{"formula": "α-SnS", "xc": "HSE", "calculated band gap [eV]": 1.39, "measured": "band gap = 1.09 eV (orthorhombic, 300 K)"}
{"formula": "Na₂BaSiSe₄", "sg": "I4̄2m", "xc": "mBEEF", "calculated band gap [eV]": 3.05}
{"formula": "Pb₃SnTe₄", "sg": "Cmmm", "xc": "HSE", "calculated band gap [eV]": 0.62}
{"formula": "ZnO", "sg": "F-43m", "case": "+1.12% shear strain between [001] and [110]", "xc": "HSE12", "calculated band gap [eV]": 2.86, "measured": "unstrained ZnO (zinc blende, F-43m): band gap = 3.27 eV"}
{"formula": "rock-salt PbTe", "sg": "Fm-3m", "case": "+3.6% uniaxial strain along [111], other dimensions held", "xc": "SG4", "calculated band gap [eV]": 0.44, "measured": "unstrained PbTe (rock salt, Fm-3m): band gap = 0.31 eV (300 K)"}
{"formula": "B₂NP", "sg": "P4̄m2", "case": "under 2 GPa", "xc": "HSE", "calculated band gap [eV]": 1.29}
{"formula": "LaTaO₄", "sg": "C2/m", "case": "lattice fixed to that of LuTaO₄", "xc": "HSE", "calculated band gap [eV]": 5.25}
{"formula": "scheelite-type BaWO4", "sg": "I41/a", "xc": "sX-LDA", "calculated band gap [eV]": 6.14}
{"formula": "Ni3ZnAl2", "sg": "P4/mmm", "xc": "LDA", "calculated band gap [eV]": 0.00}
{"formula": "CaMgGe", "sg": "P63mc", "case": "on the lattice of CaMgSn", "xc": "optB88-vdW", "calculated band gap [eV]": 0.00}
{"formula": "InGaAl2N4", "sg": "Amm2", "xc": "HSE", "calculated band gap [eV]": 2.90}
{"formula": "AgAuSn₂", "sg": "P4/mmm", "xc": "SCAN+rVV10", "calculated band gap [eV]": 0.00}
{"formula": "WPtS₃Te", "sg": "P3m1", "xc": "HSE", "calculated band gap [eV]": 0.00}
{"formula": "W₃MoS₄O₄", "sg": "Pm", "case": "uniaxial strain ∥ [100]: -3%", "xc": "rVV10", "calculated band gap [eV]": 0.84}
{"formula": "Be₃CdSeTe₃", "sg": "R3m", "case": "lattice fixed to that of Be₃ZnSeTe₃", "xc": "DD-RSH-CAM", "calculated band gap [eV]": 1.98}
{"formula": "RhAl3S6", "sg": "R-3", "case": "+1.6% uniaxial strain along [0001], other dimensions held", "xc": "r²SCAN", "calculated band gap [eV]": 1.27}